DFT results

With r2SCAN+rVV10, we obtain for the (011̄2) surface of rhombohedral cobalt aluminum rhodium sulfide (Co₂AlRh₃S₈) (#166) (remark: may be polar) a surface energy γ of 1.13 J/m^2.
Calculations on a (101)-oriented orthorhombic HfZrRuPtSnTe surface (#25) with r2SCAN (remark: may be polar) yield a surface energy γ of 1.55 J/m^2.
Calculations on a (010)-oriented monoclinic BaYAlTiO₆ surface (#7) with r2SCAN yield a surface energy γ of 1.13 J/m^2.
With r2SCAN+rVV10, we obtain for the (112̄6) surface of rhombohedral indium aluminum bismuth antimonide (In₃Al₂BiSb₄) (#160) (remark: perhaps lowered by a distortion) a surface energy γ of 0.73 J/m^2.
With r2SCAN, we obtain for a (013)-oriented orthorhombic InGaAsP surface (#24) a surface energy γ of 0.82 J/m^2.
Calculations on a (112̄)-oriented monoclinic Bi₈SiF₆ surface (#15) with r2SCAN yield a surface energy γ of 0.13 J/m^2.
Calculations on a (001)-oriented tetragonal intermetallic ScCoGa₂Al₁₁ surface (#99) (treated as non-magnetic) with PBEsol yield a surface energy γ of 1.00 J/m^2.
Calculations on a (011̄2)-oriented rhombohedral intermetallic Cu₄Hg₂Zn surface (#148) with r2SCAN yield a surface energy γ of 0.98 J/m^2.
Calculations on the (111) surface of Nb3Ir4In2Sb3 (P-43m) with r2SCAN+rVV10 yield a surface energy γ of 1.84 J/m^2.
Calculations on a (110)-oriented tetragonal Hf₃C₂N surface (#139) with r2SCAN yield a surface energy γ of 1.72 J/m^2.
Calculations on the (010) surface of Ba4ZnGaN4 (Cmmm) with r2SCAN+rVV10 yield a surface energy γ of 0.65 J/m^2.
Calculations on a (110)-oriented Pu2C3-type Th₂C₃ surface with r2SCAN yield a surface energy γ of 1.34 J/m^2.